We ran HSE on Al incorporated on the Y sublattice in cubic yttrium(III) oxide [Ia$\bar{3}$, no. 206] (charge +1, spin 1/2, on the Y site with 6 O at a mean 2.28 Å, about C1 symmetry, nucleus: Y with 6 O at 2.21 to 2.35 Å, 2.32 Å from the atom with the most spin) (remark: the isotropic part lacks core polarization) and found that its isotropic part of the ⁸⁹Y hyperfine tensor is 5.89 MHz and its Y-89 axial HFCC b (A∥ = a$_{iso}$ + 2b) is -0.13 MHz.